Computed values

monoclinic Ge1 Si5 W3 (#8)
functional: PET-MAD-S 1.6 (machine-learned potential)
arithmetic mean of the Voigt and Reuss shear moduli: 167.2 GPa
Young's modulus (Voigt–Reuss–Hill average): 391.0 GPa

rhombohedral Li3 Sn1 Zn1 (#160)
functional: SevenNet-0 (machine-learned potential)
arithmetic mean of the Voigt and Reuss shear moduli: 8.94 GPa
Young's modulus (Voigt–Reuss–Hill average): 24.84 GPa
elastic tensor component C11: 65.95 GPa
elastic tensor component C12: 32.70 GPa
elastic tensor component C13: 20.42 GPa
elastic tensor component C33: 59.15 GPa

GeSi9 (R3m)
functional: PET-MAD-S 1.6 (machine-learned potential)
arithmetic mean of the Voigt and Reuss shear moduli: 54.53 GPa
Young's modulus (Voigt–Reuss–Hill average): 134.9 GPa
elastic tensor component C11: 166.2 GPa
elastic tensor component C12: 50.35 GPa
elastic tensor component C13: 40.30 GPa
elastic tensor component C33: 175.5 GPa

MgSiO3 (C2/m)
functional: DFT (PBEsol)
arithmetic mean of the Voigt and Reuss shear moduli: 69.48 GPa
Young's modulus (Voigt–Reuss–Hill average): 183.6 GPa
Poisson's ratio (Hill): 0.322
longitudinal sound velocity vl (polycrystalline): 8.518 km s⁻¹
shear sound speed (polycrystalline): 4.369 km s⁻¹
lab value: MgSiO3 (Ca-poor pyroxene): shear modulus 76 GPa; MgSiO3 (enstatite, Pbca): Poisson's ratio 0.22; MgSiO3 (perovskite, Pnma): longitudinal speed of sound 10.94 km/s (298 K, isotropic average), transverse speed of sound 6.69 km/s (298 K); MgSiO3 (phase not stated): Young's modulus 90 GPa (ceramic)

orthorhombic Nb1 Si6 V2 (#21)
functional: PET-OMAD-S (machine-learned potential)
arithmetic mean of the Voigt and Reuss shear moduli: 128.4 GPa
Young's modulus (Voigt–Reuss–Hill average): 308.1 GPa

monoclinic Au1 In2 Ni1 (#12)
functional: PET-OMat-S (machine-learned potential)
arithmetic mean of the Voigt and Reuss shear moduli: 28.11 GPa
Young's modulus (Voigt–Reuss–Hill average): 76.23 GPa
Poisson's ratio (Hill): 0.356

trigonal Ge2 Sb2 Se5 (#164)
functional: DFT-LDA
arithmetic mean of the Voigt and Reuss shear moduli: 35.83 GPa
Young's modulus (Voigt–Reuss–Hill average): 87.40 GPa
elastic tensor component C11: 114.6 GPa
elastic tensor component C12: 27.64 GPa
elastic tensor component C13: 31.90 GPa
elastic tensor component C33: 67.68 GPa

orthorhombic Ge1 O8 Si2 Sn1 (#47)
functional: rigid-ion Morse (force field)
arithmetic mean of the Voigt and Reuss shear moduli: 133.6 GPa
Young's modulus (Voigt–Reuss–Hill average): 345.3 GPa
highest Γ-point phonon frequency of the simulation cell: 998.6 1/cm
Poisson's ratio (Hill): 0.293
longitudinal sound velocity vl (polycrystalline): 9.125 km s⁻¹
shear sound speed (polycrystalline): 4.940 km s⁻¹

orthorhombic Mg1 O4 Sn1 Zn1 (#74)
functional: rigid-ion Morse (force field)
arithmetic mean of the Voigt and Reuss shear moduli: 49.48 GPa
Young's modulus (Voigt–Reuss–Hill average): 134.0 GPa
highest Γ-point phonon frequency of the simulation cell: 837.0 1/cm
Poisson's ratio (Hill): 0.354
longitudinal sound velocity vl (polycrystalline): 6.219 km s⁻¹
shear sound speed (polycrystalline): 2.957 km s⁻¹

rhombohedral Br3 Cl1 Sb4 Sn8 (#166)
functional: MACE-MPA-0 (machine-learned potential)
arithmetic mean of the Voigt and Reuss shear moduli: 9.41 GPa
Young's modulus (Voigt–Reuss–Hill average): 25.63 GPa
elastic tensor component C11: 47.02 GPa
elastic tensor component C12: 25.92 GPa
elastic tensor component C13: 25.10 GPa
elastic tensor component C33: 35.95 GPa

A15 Mo3Re
functional: SevenNet-0 (machine-learned potential)
arithmetic mean of the Voigt and Reuss shear moduli: 77.35 GPa
Young's modulus (Voigt–Reuss–Hill average): 214.3 GPa
elastic tensor component C11: 467.0 GPa
elastic tensor component C12: 234.1 GPa
elastic tensor component C44: 58.49 GPa
highest Γ-point phonon frequency of the simulation cell: 274.9 1/cm

Cd4SeS2Te (Pmm2)
functional: DFT (PBEsol)
arithmetic mean of the Voigt and Reuss shear moduli: 15.96 GPa
Young's modulus (Voigt–Reuss–Hill average): 43.57 GPa
highest Γ-point phonon frequency of the simulation cell: 277.8 1/cm
formation energy referenced to the Pmm2 phases of Cd4Se3Te and Cd4S3Te: 5.413 meV per atom
Poisson's ratio (Hill): 0.365
longitudinal sound velocity vl (polycrystalline): 3.721 km s⁻¹

monoclinic S3 Se3 Th2 (#6)
functional: MACE-MPA-0+D3(BJ) (machine-learned potential)
arithmetic mean of the Voigt and Reuss shear moduli: 12.67 GPa
Young's modulus (Voigt–Reuss–Hill average): 33.23 GPa
highest Γ-point phonon frequency of the simulation cell: 352.5 1/cm
Poisson's ratio (Hill): 0.312

rhombohedral Mg1 Te5 Zn4 (#160)
functional: PET-OMat-S (machine-learned potential)
arithmetic mean of the Voigt and Reuss shear moduli: 17.23 GPa
Young's modulus (Voigt–Reuss–Hill average): 45.09 GPa
elastic tensor component C11: 66.15 GPa
elastic tensor component C12: 27.48 GPa
elastic tensor component C13: 22.95 GPa
elastic tensor component C33: 74.59 GPa

tetragonal As1 In4 P2 Sb1 (#111)
functional: DFT (PBE)
remark: doubtful
arithmetic mean of the Voigt and Reuss shear moduli: 21.54 GPa
Young's modulus (Voigt–Reuss–Hill average): 56.39 GPa
Poisson's ratio (Hill): 0.309
calculated Vickers hardness (empirical relation): 3.253 GPa
longitudinal sound velocity vl (polycrystalline): 3.935 km s⁻¹
shear sound speed (polycrystalline): 2.069 km s⁻¹

triclinic C8 Hf1 Nb2 Ta4 Ti1 (#2)
functional: SevenNet-l3i5 (machine-learned potential)
arithmetic mean of the Voigt and Reuss shear moduli: 167.2 GPa
Young's modulus (Voigt–Reuss–Hill average): 421.7 GPa
highest Γ-point phonon frequency of the simulation cell: 702.1 1/cm
formation energy referenced to the C2/m phases of TiTa2NbC4 and HfTa2NbC4: 3.230 meV per atom
Poisson's ratio (Hill): 0.261
longitudinal sound velocity vl (polycrystalline): 6.771 km s⁻¹

monoclinic Ge1 Si1 W1 (#8)
functional: MACE-MPA-0 (machine-learned potential)
arithmetic mean of the Voigt and Reuss shear moduli: 160.7 GPa
Young's modulus (Voigt–Reuss–Hill average): 390.9 GPa
Poisson's ratio (Hill): 0.216

monoclinic Bi1 S1 Sb3 Se2 Te3 (#8)
functional: PET-OMAD-S+D3(BJ) (machine-learned potential)
arithmetic mean of the Voigt and Reuss shear moduli: 20.78 GPa
Young's modulus (Voigt–Reuss–Hill average): 53.96 GPa
highest Γ-point phonon frequency of the simulation cell: 183.1 1/cm
formation energy referenced to the Cm phases of BiSb3Se2Te4 and BiSb3Se2S4: 13.52 meV per atom
Poisson's ratio (Hill): 0.299

monoclinic As1 Ga1 In5 P2 Sb3 (#6)
functional: PET-MAD-S 1.6 (machine-learned potential)
arithmetic mean of the Voigt and Reuss shear moduli: 24.83 GPa
Young's modulus (Voigt–Reuss–Hill average): 64.23 GPa
highest Γ-point phonon frequency of the simulation cell: 299.4 1/cm
formation energy referenced to the Pm phases of In5GaAs3Sb3 and In5GaP3Sb3: 4.806 meV per atom

monoclinic Ge2 Hf1 N8 Si3 (#8)
functional: PET-MAD-S 1.6 (machine-learned potential)
arithmetic mean of the Voigt and Reuss shear moduli: 178.5 GPa
Young's modulus (Voigt–Reuss–Hill average): 433.5 GPa
highest Γ-point phonon frequency of the simulation cell: 924.7 1/cm
Poisson's ratio (Hill): 0.214
longitudinal sound velocity vl (polycrystalline): 8.770 km s⁻¹
shear sound speed (polycrystalline): 5.289 km s⁻¹

monoclinic Bi1 Sb3 Se3 Te3 (#8)
functional: PET-MAD-S 1.6+D3(BJ) (machine-learned potential)
arithmetic mean of the Voigt and Reuss shear moduli: 18.17 GPa
Young's modulus (Voigt–Reuss–Hill average): 45.86 GPa
highest Γ-point phonon frequency of the simulation cell: 190.1 1/cm
formation energy referenced to the C2/m phases of Sb4Se3Te3 and Bi4Se3Te3: -1.776 meV per atom
Poisson's ratio (Hill): 0.262

Zn8Se2Te5S (Pm)
functional: PET-MAD-S 1.6 (machine-learned potential)
arithmetic mean of the Voigt and Reuss shear moduli: 25.66 GPa
Young's modulus (Voigt–Reuss–Hill average): 66.12 GPa
highest Γ-point phonon frequency of the simulation cell: 284.0 1/cm
formation energy referenced to the R3m phases of Zn4SeTe3 and Zn4SeS3: 18.93 meV per atom
Poisson's ratio (Hill): 0.288
longitudinal sound velocity vl (polycrystalline): 3.989 km s⁻¹

hexagonal C2 Si1 Ta1 (#186)
functional: PET-MAD-S 1.6 (machine-learned potential)
arithmetic mean of the Voigt and Reuss shear moduli: 93.31 GPa
Young's modulus (Voigt–Reuss–Hill average): 243.3 GPa
elastic tensor component C11: 352.4 GPa
elastic tensor component C12: 94.56 GPa
elastic tensor component C13: 161.1 GPa
elastic tensor component C33: 323.7 GPa

trigonal Cd1 Mg1 S1 Se1 (#156)
functional: SevenNet-0 (machine-learned potential)
arithmetic mean of the Voigt and Reuss shear moduli: 13.54 GPa
Young's modulus (Voigt–Reuss–Hill average): 36.91 GPa
elastic tensor component C11: 60.65 GPa
elastic tensor component C12: 36.95 GPa
elastic tensor component C13: 32.41 GPa
elastic tensor component C33: 79.53 GPa